According to r2SCAN meta-GGA, orthorhombic Cd<sub>2</sub>SSe (space group Pmm2, no. 25) has an a-axis lattice constant of 4.248 Å, a b-axis length of 12.77 Å and a unit-cell parameter c of 5.997 Å.
According to r2SCAN meta-GGA, Sr3Ag (space group R-3c) has an a-axis lattice constant of 7.713 Å, a unit-cell parameter c of 22.16 Å, a mass density of 3.235 g/cm^3, a ⟨d<sub>NN</sub>⟩ of 3.168 Å and an Ag–neighbour distance averaged over the 6 closest atoms of 3.168 Å.
According to r2SCAN meta-GGA, Cs on the Ba site (Cs<sub>Ba</sub>) in cubic perovskite BaNbO<sub>3</sub> (space group Pm-3m, no. 221) (on 1 of 8 sublattice sites) has an a-axis lattice constant of 4.101 Å, a mean dopant-site bond length (CN = 12) of 2.964 Å and a lattice volume change on a per-atom basis of 0.066 %.
According to r2SCAN meta-GGA, S on the O site (S<sub>O</sub>) in orthorhombic YAuOSe (space group Cmme, no. 67) (on 1 of 8 sublattice sites) has an a-axis lattice constant of 5.699 Å, a b-axis length of 5.714 Å, a unit-cell parameter c of 9.547 Å, a mean dopant-site bond length (CN = 4) of 2.530 Å and a lattice volume change on a per-atom basis of 3.318 %.